crystal; case; functional; remark; result
AlN, layered hexagonal, buckling suppressed by constraint, Y dopant on 16.7% of cation sites; clamped to the wurtzite phase's (0001) plane at +3% biaxial strain, one quasi-random Al40Y8N48 cell; LDA; the same calculation in HSE06 missed its lab check; calculated bandgap energy (counting any defect levels) 1.96 eV
polar orthorhombic Hf0.75Zr0.25O2 (space group 29) with cation-site La at 12.5% and compensating O vacancies on 3.12% of the O sublattice; stress-free, one quasi-random Hf21Zr7La4O62 cell; r2SCAN+rVV10; not checked against measurements; calculated bandgap energy (counting any defect levels) 4.41 eV
polar orthorhombic Hf0.5Zr0.5O2 (space group 29) with cation-site Al at 6.25% and compensating O vacancies on 1.56% of the O sublattice; clamped to the polar phase's (001) plane at -1% biaxial strain, in its own lowest orientation, one quasi-random Hf15Zr15Al2O63 cell; r2SCAN; not checked against measurements; calculated bandgap energy (counting any defect levels) 4.12 eV
wurtzite Zn0.67Mg0.33O with Be on 16.7% of the cation sites; stress-free, one quasi-random Zn24Mg16Be8O48 cell, uniform polarization reversal through the layered hexagonal structure; HSE06 on r2SCAN+rVV10 geometries; -; calculated bandgap energy (at the transition state) 3.66 eV
HfO2:(Ta,N) in the polar Pca2₁ phase, 12.5% cation-site Ta and 6.25% anion-site N; stress-free, one quasi-random Hf28Ta4O60N4 cell, lowest unconstrained path found for polarization reversal in 32 formula units; HSE06 on r2SCAN+rVV10 geometries; -; calculated bandgap energy (at the transition state) 4.46 eV
180° wall with an (010) wall plane in the polar o-phase (Pca2_1) of Hf0.5Zr0.5O2; with the tetragonal pattern kept and the polar layers in register, cations ordered in planes that alternate along c, at -2% biaxial strain across the polar axis; HSE06 on r2SCAN+rVV10 geometries; not checked against measurements; "calculated bandgap energy (of a single domain, on the supercell's k-mesh) 5.64 eV; calculated bandgap energy (with the walls, on the supercell's k-mesh) 5.53 eV; upward shift of the valence band top from its single-domain position 0.13 eV; change in conduction band minimum from the single-domain value 0.01 eV"
monoclinic (P21/c) Hf0.5Zr0.5O2 with Y on 6.25% of the cation sites and Ta on 6.25% of the cation sites; clamped to the polar phase's (001) plane at -2% biaxial strain, in its own lowest orientation, one quasi-random Hf14Zr14Y2Ta2O64 cell; HSE06 on r2SCAN+rVV10 geometries; not checked against measurements; calculated bandgap energy (counting any defect levels) 5.23 eV
zinc blende ZnO with Na on 25% of the cation sites and Ga on 25% of the cation sites; stress-free, one quasi-random Zn24Na12Ga12O48 cell; HSE06 on r2SCAN+rVV10 geometries; this method missed its lab check; calculated bandgap energy (counting any defect levels) 1.66 eV
nitrogen-doped polar orthorhombic HfO2 (space group Pca2_1), N on 3.12% of anion sites, compensating V_O on 1.56% of O sites; (111) film at +2% biaxial strain, Hf32O61N2 cell; LDA; not checked against measurements; calculated bandgap energy (counting any defect levels) 3.37 eV
Al-doped polar orthorhombic (Pca2_1) Hf0.5Zr0.5O2 with Al on 6.25% of cation sites, compensating vacancies on 1.56% and uncompensated vacancies on 3.12% of the O sites; stress-free, one quasi-random Hf15Zr15Al2O61 cell; HSE06 on r2SCAN+rVV10 geometries; not checked against measurements; calculated bandgap energy (counting any defect levels) 2.21 eV
(001)-oriented TiO2/ZrO2 superlattice in the rutile structure; 5 and 1 cation planes in turn, stress-free, space group Cmcm; PBEsol; "not checked against measurements; the rutile cell can't hold a distortion that may lower it"; calculated bandgap energy 2.06 eV
Y-doped polar orthorhombic (Pca2_1) ZrO2 with Y on 6.25% of cation sites, compensating vacancies on 1.56% and uncompensated vacancies on 1.56% of the O sites; stress-free, one quasi-random Zr30Y2O62 cell; HSE06 on r2SCAN+rVV10 geometries; not checked against measurements; calculated bandgap energy (counting any defect levels) 2.10 eV